Computed values

platinous sulfide (PtS), film with its surfaces parallel to the (101) planes, ~9 Å thick, outermost S replaced by Se
functional: DFT-PBEsol
ionization energy: 5.19 eV

P1 Sb1 Se6 Sr2, free-standing 2D crystal
functional: PBE+D3
remark: doubtful
ionization energy: 6.37 eV

Ge1 N2 O1 Si1(010) surface (#9), 8.5-Å-thick slab
functional: HSE06@PBE
ionization energy: 7.49 eV

Al1 As1 Ga1 N1(11-20) surface (#156), 10.6-Å-thick slab
functional: DFT (r2SCAN)
ionization energy: 4.65 eV